When Hf4Mg2CN (space group P-3m1) (at the lattice parameters of Mg2Ti4CN) is calculated with mBEEF, the density of states N(E) averaged over approximately E_F ± 0.2 eV is 0.653 states/eV per atom.

When CuCdMg (space group P4/nmm) (at the lattice parameters of MgAgCu) is calculated with rVV10, the density of states N(E) averaged over approximately E_F ± 0.2 eV is 0.226 states/eV per atom.

When Pd2SrGeP (space group I4mm) is calculated with LDA (VWN), the density of states N(E) averaged over approximately E_F ± 0.2 eV is 0.471 states/eV per atom.

We ran DFT-PBEsol on RhAgCu2 (space group Pmm2) and found that its density of states N(E) averaged over approximately E_F ± 0.2 eV is 0.788 states/eV per atom, its Fermi velocity averaged over the Fermi surface is 3.376 10⁵ m/s, its polycrystalline shear modulus in the Voigt-Reuss-Hill approximation is 49.50 GPa, its Hill-averaged Young's modulus is 135.7 GPa, its direction-averaged Drude plasma frequency is 5.255 eV and its (ρλ)_avg over directions is 8.369 10⁻¹⁶ Ω m².

When AlSe (space group Fm-3m) is calculated with DFT (LDA), the density of states N(E) averaged over approximately E_F ± 0.2 eV is 0.439 states/eV per atom, the Fermi velocity averaged over the Fermi surface is 8.853 10⁵ m/s and the energy per atom referenced to the R3m structure is 201.3 meV atom⁻¹.

We ran WC on LaMg3Ca2 (space group P4/mmm) and found that its density of states N(E) averaged over approximately E_F ± 0.2 eV is 1.029 states/eV per atom.

We ran PBEsol+SOC on Cu3V2 (space group I4/mmm) (at the lattice parameters of V2Co3) and found that its density of states N(E) averaged over approximately E_F ± 0.2 eV is 0.921 states/eV per atom.

When Zr2HfS2Se2Te2 (space group Cm) (biaxially strained by +1.2% in the (001) plane) is calculated with r2SCAN+D3(BJ), the density of states N(E) averaged over approximately E_F ± 0.2 eV is 0.075 states/eV per atom, the E_strain is 1.493 meV atom⁻¹ and the avg. in-plane stress (+ = tension) is 0.736 GPa.

We ran DFT (r2SCAN) on Mo3AsP2 (space group P-6m2) (on the lattice of Ta3AsP2) and found that its density of states N(E) averaged over approximately E_F ± 0.2 eV is 0.469 states/eV per atom, its direction-averaged Drude plasma frequency is 4.906 eV, its ω_p (basal plane) is 4.604 eV, its ω_p ∥ c is 5.460 eV, its (ρλ)_avg over directions is 12.29 10⁻¹⁶ Ω m² and its ρ_0λ within the basal plane is 13.67 10⁻¹⁶ Ω m².

When CdScSe2 (space group R-3m) is calculated with HISS, the density of states N(E) averaged over approximately E_F ± 0.2 eV is 0.575 states/eV per atom and the Fermi velocity averaged over the Fermi surface is 3.676 10⁵ m/s.

We ran MS-B86bl on AlTi2TaB (space group P4/mmm) and found that its density of states N(E) averaged over approximately E_F ± 0.2 eV is 0.560 states/eV per atom.

When AuNb2 (space group I4/mcm) is calculated with DFT-PBEsol, the density of states N(E) averaged over approximately E_F ± 0.2 eV is 0.913 states/eV per atom, the polycrystalline shear modulus in the Voigt-Reuss-Hill approximation is 78.77 GPa, the Hill-averaged Young's modulus is 208.8 GPa, the C11 is 289.2 GPa, the C12 is 161.2 GPa and the C13 is 143.3 GPa.

When Cu7Ge (space group Fm-3m) is calculated with vdW-DF (remark: doubtful: the k-mesh, or the interpolation on it, may be too coarse), the density of states N(E) averaged over approximately E_F ± 0.2 eV is 0.267 states/eV per atom.

We ran BEEF-vdW on ScHf3O2S2 (space group P3m1) and found that its density of states N(E) averaged over approximately E_F ± 0.2 eV is 0.575 states/eV per atom.

We ran hybrid DFT (HSE06) on Co3Ga2Ge (space group Cmmm) and found that its density of states N(E) averaged over approximately E_F ± 0.2 eV is 0.278 states/eV per atom, its spin polarization near E_F is -4.55 % and its largest local magnetic moment (spin contribution) is 1.032 μ_B.

When kotulskite (PdTe) (biaxially strained by +0.5% in the (0001) plane) is calculated with DFT-PBEsol, the density of states N(E) averaged over approximately E_F ± 0.2 eV is 0.512 states/eV per atom, the Fermi velocity averaged over the Fermi surface is 5.907 10⁵ m/s, the E_strain is 0.570 meV atom⁻¹ and the avg. in-plane stress (+ = tension) is 0.908 GPa.

We ran DFT (r2SCAN) on CsCl-type AlCo (sheared by +1.2% between the [110] and [001] axes) and found that its density of states N(E) averaged over approximately E_F ± 0.2 eV is 0.399 states/eV per atom, its Fermi velocity averaged over the Fermi surface is 3.129 10⁵ m/s, its E_strain is 0.803 meV atom⁻¹ and its shearing stress is 1.933 GPa.

We ran DFT (LDA) on TlSr (space group Pm-3m) (at the lattice parameters of SrCd) and found that its density of states N(E) averaged over approximately E_F ± 0.2 eV is 0.552 states/eV per atom and its Fermi velocity averaged over the Fermi surface is 7.558 10⁵ m/s.

We ran WC on InMoHf2 (space group P4/mmm) (at p = 2 GPa) and found that its density of states N(E) averaged over approximately E_F ± 0.2 eV is 0.557 states/eV per atom and its Fermi velocity averaged over the Fermi surface is 4.331 10⁵ m/s.

When NiTi (space group Pnma) is calculated with hybrid DFT (HSE06) (remark: doubtful: the average over energy may be far from the value at the Fermi level itself, and can even change the other way), the density of states N(E) averaged over approximately E_F ± 0.2 eV is 0.274 states/eV per atom.

We ran DFT (r2SCAN) on GaHf2C (space group R-3m) (+0.75% uniaxial deformation along [11-20]) and found that its density of states N(E) averaged over approximately E_F ± 0.2 eV is 0.260 states/eV per atom, its Fermi velocity averaged over the Fermi surface is 6.921 10⁵ m/s, its E_strain is 0.737 meV atom⁻¹ and its uniaxial stress (tension positive) is 1.971 GPa.

When Zn2Hf (space group P-3m1) is calculated with r2SCAN+SOC, the density of states N(E) averaged over approximately E_F ± 0.2 eV is 0.354 states/eV per atom.

When IrNbP (space group P-62m) (at the lattice parameters of ZrIrP) is calculated with hybrid DFT (HSE06), the density of states N(E) averaged over approximately E_F ± 0.2 eV is 0.438 states/eV per atom.

When Pb2GeSn (space group P3m1) is calculated with hybrid DFT (HSE06), the density of states N(E) averaged over approximately E_F ± 0.2 eV is 0.112 states/eV per atom.